Simulation summary

Task: estimate the EAM (force field) result for WMo₂ [C2/m].
Answer: cell volume per atom 15.8 Å³/atom